Simulation summary

Calculations on hcp Hf (space group P63/mmc) with GGA-PBE yield a lowest ω_opt(Γ) (< 0 if imaginary) of 81.74 cm⁻¹.
With GGA-PBE, we obtain for ordered Mg0.5Zn0.5O (space group P4/mmm, tetragonal) (-2.25% equibiaxial strain in (100), other strain components zero) a lowest ω_opt(Γ) (< 0 if imaginary) of 183.1 cm⁻¹ and a direction-averaged optical dielectric constant of 4.178.
Calculations on Sn5SSeTe3 (space group I4mm, tetragonal) with PET-OMAD-S (machine-learned potential) yield a lowest ω_opt(Γ) (< 0 if imaginary) of -86.39 cm⁻¹.
Calculations on Cd4Mg2S5Te (space group P3m1, trigonal) with PET-MAD-S 1.6+D3(BJ) (machine-learned potential) yield a lowest ω_opt(Γ) (< 0 if imaginary) of 25.89 cm⁻¹.
Calculations on cinnabar HgTe (space group P3121, trigonal) (pressure: 2 GPa) with PW91 yield a lowest ω_opt(Γ) (< 0 if imaginary) of 30.26 cm⁻¹.
Calculations on GeSi3C4 (space group P3m1) (-1.5% biaxial strain in the (0001) plane, other dimensions held) with GGA-PBEsol yield a lowest ω_opt(Γ) (< 0 if imaginary) of 145.8 cm⁻¹ and a direction-averaged optical dielectric constant of 7.291.
Calculations on Li3PS4 (space group I-42m, tetragonal) ([110] axis strained uniaxially by -1%) with GGA-PBEsol yield a lowest ω_opt(Γ) (< 0 if imaginary) of 89.98 cm⁻¹.
With GGA-PBEsol, we obtain for zinc-blende CdTe (+3% equibiaxial strain in (111), other strain components zero) a lowest ω_opt(Γ) (< 0 if imaginary) of 125.9 cm⁻¹.
Calculations on Au3Cu3In2Sn (space group P3m1, trigonal) with SevenNet-0 (machine-learned potential) (remark: doubtful: it relaxed to a cell whose proportions differ from the given one's by over 8%) yield a lowest ω_opt(Γ) (< 0 if imaginary) of 17.39 cm⁻¹.
With SevenNet-l3i5 (machine-learned potential), we obtain for alpha′-Ag3In (space group Pm-3m, cubic) (biaxially strained by +1% in the (110) plane) a lowest ω_opt(Γ) (< 0 if imaginary) of 67.55 cm⁻¹.
Calculations on Mg2Zn2SSe3 (space group P3m1) (-1% biaxial strain in the (0001) plane) with GGA-PBEsol yield a lowest ω_opt(Γ) (< 0 if imaginary) of 39.04 cm⁻¹, a direction-averaged optical dielectric constant of 5.703 and a directionally averaged long-wavelength refractive index of 2.388.
Calculations on ordered Ge0.5Si4.5C (space group Cm, monoclinic) with PET-OMAD-S (machine-learned potential) yield a lowest ω_opt(Γ) (< 0 if imaginary) of 74.48 cm⁻¹.